First-principles data

| Compound | Symmetry | Case | Theory | Average transverse strain [%] |
|---|---|---|---|---|
| Cu2Sb-type MnAlGe | P4/nmm | under uniaxial strain of -3% in the [001] direction | GGA-PBEsol | 0.845 |
| RbLuSe2 | R-3m | +3% uniaxial strain along [0001] | GGA-PBE | -0.588 |
| 51R-SiC | R3m | +0.75% uniaxial strain along [0001] | r²SCAN | -0.058 |
| Al₃PAs₂ | I-4m2 | under uniaxial strain of +1.2% in the [001] direction | GGA-PBE | -0.379 |